r²SCAN+U+rVV10 predicts that KCu2MnCl6 [C2/c] has an unscreened plasma frequency of 0.43 eV, an rms band velocity at the Fermi level of 0.48 ×10⁵ m/s, an interconnect figure of merit ρλ of 141 ×10⁻¹⁶ Ω m², a minimum plasma energy ħω_p of 0.26 eV, a plasma frequency along the direction where it is highest of 0.56 eV and a resistivity–mean free path product along the best axis of 84.2 ×10⁻¹⁶ Ω m². r²SCAN+rVV10 shifted to the HSE06 gap gives YAlSe$_{3}$ [Ama2] a long-wavelength limit of the optical refractive index n$_{∞}$ of 2.34, an optical permittivity ε$_{opt}$ of 5.48, a n(589 nm) of 2.49, a long-wavelength Δn of 0.090, a Δn at 589 nm of 0.116 and a direct-transition absorption onset at α = 1 × 10⁴ cm⁻¹ of 2.95 eV. DFT (r2SCAN) predicts that NdZnSn [P6$_{3}$/mmc] has an unscreened plasma frequency of 2.13 eV, an rms band velocity at the Fermi level of 4.84 ×10⁵ m/s, an interconnect figure of merit ρλ of 55.8 ×10⁻¹⁶ Ω m², a minimum plasma energy ħω_p of 1.42 eV, a plasma frequency along the direction where it is highest of 2.41 eV and a resistivity–mean free path product along the best axis of 45.2 ×10⁻¹⁶ Ω m². DFT (r2SCAN) predicts that YMgGaS$_{4}$ [Imma] has a heat of formation of -1.57 eV atom⁻¹. DFT (r2SCAN) predicts that BaAgGa$_{2}$ [R-3m] has a minimum silver–gallium bond distance d$_{min}$ of 2.67 Å and a minimum barium–gallium bond distance d$_{min}$ of 3.48 Å. r²SCAN+rVV10 predicts that Cs2TlP [Imm2] has a band center ε_3p − E$_{VBM}$ of occupied P states of -1.12 eV. r²SCAN+rVV10 gives C$_{13}$H$_{16}$N$_{2}$O$_{2}$ [Cc] an avg. Bader charge (C) of 0.20 e, an avg. Bader charge (H) of 0.10 e, an avg. Bader charge (O) of -1.24 e and an avg. Bader charge (N) of -0.86 e. DFT (r2SCAN) predicts that Sc$_{2}$PtGa$_{3}$ [Fmmm] has a R(450 nm) of 49 %, a R(550 nm) of 53 %, a R(633 nm) of 54 % and a R(650 nm) of 54 %. DFT (r2SCAN) gives Y$_{3}$Ga$_{5}$TiO$_{14}$ [P321] a principal component of the electric field gradient at the yttrium site of -8.33 ×10²¹ V/m², an Y quadrupolar asymmetry parameter η$_{Q}$ of 0.65, a principal component of the electric field gradient at the titanium site of -3.45 ×10²¹ V/m², a Ti quadrupolar asymmetry parameter η$_{Q}$ of 0.00, a size of the Ti NMR quadrupolar coupling C$_{Q}$ of 20.6 MHz and a max. NQR freq. (Ti) of 4.42 MHz. DFT (r2SCAN) predicts that Y$_{2}$Cu$_{6}$Al [P-3m1] has a shear modulus μ of 33.5 GPa, an elastic modulus of 90.9 GPa, a Poisson coefficient of 0.36, a D$_{calc}$ of 6.79 g/cm3, a bulk modulus of elasticity of 104 GPa and a universal anisotropy of 1.3. r²SCAN+rVV10 predicts that C11H12O3 [P21] has a hull distance of 202 meV/atom, a crystal binding energy relative to isolated atoms of 4.91 eV atom⁻¹ and a D$_{calc}$ of 1.45 g/cm3. DFT (r2SCAN) gives HfZrCO [R3m] a size of the Zr NMR quadrupolar coupling C$_{Q}$ of 8.65 MHz, a max. NQR freq. (Zr) of 2.59 MHz, a principal component of the electric field gradient at the carbon site of 0.51 ×10²¹ V/m², a C quadrupolar asymmetry parameter η$_{Q}$ of 0.00, a principal component of the electric field gradient at the oxygen site of -0.95 ×10²¹ V/m² and an O quadrupolar asymmetry parameter η$_{Q}$ of 0.00. DFT (r2SCAN) predicts that ZrTi$_{2}$C$_{3}$ [P-3m1] has a shear modulus μ of 179 GPa, an elastic modulus of 432 GPa, a Poisson coefficient of 0.21, a D$_{calc}$ of 5.55 g/cm3, a bulk modulus of elasticity of 247 GPa and a universal anisotropy of 0.00. r²SCAN+U+rVV10 gives K₃WBr₂Cl₆ [C2/m, No. 12] a computed band gap E$_{g}$ of 1.00 eV. hybrid DFT (HSE06) predicts that InGaS2 [I4/mcm] has a computed band gap in the presence of spin-orbit coupling of 0.00 eV. DFT (r2SCAN) predicts that BaTiIrO₆ [P312, No. 149] has a principal component of the electric field gradient at the barium site of -12.0 ×10²¹ V/m², a Ba quadrupolar asymmetry parameter η$_{Q}$ of 0.03, a size of the Ba NMR quadrupolar coupling C$_{Q}$ of 68.4 MHz, a max. NQR freq. (Ba) of 34.2 MHz, a principal component of the electric field gradient at the titanium site of 0.78 ×10²¹ V/m² and a Ti quadrupolar asymmetry parameter η$_{Q}$ of 0.04.